First-principles data

compound; symmetry; system; theory; remark; result; experiment
orthorhombic SnSi3C2Ge2(110) slab; Fmm2; t_film = 4.9 Å; LDA; -; calculated minimum direct band gap 0.882 eV; -
tetragonal Al2CoTi2; I4mm; neutral Ti-on-Co antisite, supercell of 25 atoms; LDA; -; average DOS within approximately ±0.4 eV of the Fermi level 0.896 states/eV per atom; -
rhombohedral MoW4S10; R3m; -; GFN1-xTB (tight binding); doubtful: it relaxed to a cell whose proportions differ from the given one's by over 8%; "calculated maximum gap around the Fermi energy 0.803 eV; calculated gap between the highest occupied and lowest unoccupied levels 0.803 eV"; -
tetragonal Al3AgNi; I4mm; In substituting for Al (next to 4 Ag and 8 Al), substituted fraction x = 1/15; LDA; -; average DOS within approximately ±0.4 eV of the Fermi level 0.415 states/eV per atom; -
orthorhombic PdPt3Ca2Si4; C222; Sb substituting for Si (site 2 of 3), substituted fraction x = 1/12; GGA-PBEsol; -; average DOS within approximately ±0.4 eV of the Fermi level 0.441 states/eV per atom; -
pyrite-type SiN2; -; Ag substituting for Si, substituted fraction x = 1/16; DD-r2SCANH; doubtful: the run may have ended in a false, metastable or unconverged electronic or spin state; "calculated maximum gap around the Fermi energy 3.872 eV; calculated gap between the highest occupied and lowest unoccupied levels 0.000 eV"; -
tetragonal FeVTa2(110) slab; P4/mmm; t_film = 6.5 Å; PBEsol+SOC; -; E_vac − E_F 4.64 eV; -
tetragonal Ge3Si2C(100) slab; I-4m2; 5.5 Å thick hydrogen-passivated film; MACE-MPA-0 (machine-learned potential); -; surface energy referenced to the bulk and molecular H2 -0.201 J/m^2; -
orthorhombic Sc5Sb4Se(001) slab; Immm; t_film = 10.1 Å; r²SCAN; -; surface energy per unit area 1.14 J/m^2; -
Cu7Ge; Immm; -; GGA-PBEsol; -; cell volume per atom 11.7 A^3/atom; -
In2Ga2SSe3; P3m1; neutral Ga vacancy (site 2 of 4), 48-atom cell, from the pure elements; rVV10; -; formation energy E_f 2.24 eV; -
Cs3F2Cl; P-3m1; -; TM; doubtful: it includes the strain energy of another functional's geometry; ΔE_f -2.49 eV/atom; -
monoclinic SnHgCu2SSe3; Cm; In substituting for Sn, substituted fraction x = 1/4; r²SCAN; -; energy of substitution -0.50 eV; -
Sc2Pt2Ga; -; (100) film, about 8 Å thick (on the ordered crystal's own axes), with Sn for the outermost Ga; GGA-PBEsol; -; average DOS within approximately ±0.2 eV of the Fermi level 0.585 states/eV per atom; -
monoclinic NbHf2Te6; C2/m; isolated sheet, 2 ML; r2SCAN+D3(BJ); -; "mean nearest-neighbour (NN) spacing 2.843 Å; thickness d from the bottommost to the topmost atom 10.58 Å; mean spacing of neighbouring layers 6.995 Å"; -
tetragonal GaNi2Zr2Sb(110) slab; I-42d; t_film = 4.2 Å; r²SCAN; -; surface energy per unit area 1.86 J/m^2; -
tetragonal Ti4CSb2(001) slab; I4/mmm; t_film = 7.0 Å; HSE; -; calculated E_gap 0.00 eV; -
IrF3; R-3c; (11-20) surface, 4.9 Å film; HSE; -; conduction band minimum below the vacuum level 5.43 eV; -
PdPt4Fe; -; (101) slab, ca. 11 Å thick; GGA-PBEsol; -; "average DOS within approximately ±0.2 eV of the Fermi level 1.300 states/eV per atom; near-E_F spin polarization 4.35 %; maximum site-projected spin moment 3.138 μ_B"; -
orthorhombic Zn2Ca5Sb; Fmmm; neutral vacancy on the Sb sublattice, supercell of 32 atoms; LDA; -; average DOS within approximately ±0.4 eV of the Fermi level 0.886 states/eV per atom; -
Ti2SnN; P63/mmc; neutral Ti vacancy, 32-atom cell; r²SCAN; -; average DOS within approximately ±0.4 eV of the Fermi level 0.606 states/eV per atom; -
monoclinic NiSb7Te6; Cm; widely separated impurity pair; GGA-PBEsol; -; "lattice parameter a 14.49 Å; b-axis lattice constant 8.368 Å; lattice parameter c 14.01 Å; d_min(Ni–Ni) 5.269 Å"; -
orthorhombic CaGe2O5; -; Na substituting for Ca, substituted fraction x = 1/4; MGGAC; -; "net spin magnetization integrated over the cell 0.998 μ_B; maximum site-projected spin moment 0.277 μ_B"; -
GaBPSb; P3m1; neutral Sb vacancy, 36-atom cell; PBEsol+D3; -; "net spin magnetization integrated over the cell 0.905 μ_B; maximum site-projected spin moment 0.191 μ_B"; -
tetragonal TaScBa2O6; P4/mmm; -; r²SCAN; -; "lattice parameter a 4.108 Å; lattice parameter c 8.335 Å"; -
tetragonal Pt5Rh(110) slab; P4/mmm; t_film = 7.8 Å; GGA-PBEsol; doubtful; average DOS within approximately ±0.2 eV of the Fermi level 1.747 states/eV per atom; -
reidite (zirconium silicate); I41/a; -; HSE; -; "calculated maximum gap around the Fermi energy 5.996 eV; calculated gap between the highest occupied and lowest unoccupied levels 5.996 eV"; ZrSiO4 (phase not stated): band gap = 6.5 eV
KSrSb; P63/mmc; (10-10) surface, 20.0 Å film; r2SCAN+D3(BJ)-ATM+SOC; doubtful: it includes the strain energy of another functional's geometry; surface energy per unit area 1.01 J/m^2; -
Ti2GaN; P63/mmc; Mn substituting for Ti, 1 in 16; r²SCAN; -; "lattice parameter a 2.998 Å; lattice parameter c 13.24 Å; average of the 3 shortest interatomic distances from the doping site 2.146 Å; change in average atomic volume -0.133 %"; -
monoclinic AlKS2; C2/c; -; GGA-PBEsol; without LO-TO splitting; ω_max(Γ) 516 1/cm; -
cubic yttrium oxide; -; -; HSE; -; "calculated maximum gap around the Fermi energy 5.685 eV; calculated gap between the highest occupied and lowest unoccupied levels 5.685 eV"; band gap = 5.6 eV (approximate value)
triclinic Zn2Hg2STe3; P1; -; GGA-PBEsol; -; "lattice parameter a 4.331 Å; b-axis lattice constant 7.486 Å; lattice parameter c 8.319 Å; ρ 6.817 g/cm^3; mean nearest-neighbour (NN) spacing 2.541 Å; mean interatomic distance between sulfur and its 4 nearest neighbouring atoms 2.536 Å"; -